r²SCAN predicts that Sc6Au2ON (Fm-3m) has a colour CIELAB (L*) of 76, a colour CIELAB (a*) of -6, a colour CIELAB (b*) of 10 and a colour CIELAB (C*) of 12.